DFT results

Crystal, Space group, Theory, Remark, ω_max(Γ) [cm-1]
ordered Hg0.25Zn0.75Se0.5Te0.5, "Pmm2, no. 25", r2SCAN, without LO-TO splitting, 210
YInN2, I41/amd, MACE-MPA-0+D3(BJ) (machine-learned potential), without LO-TO splitting, 462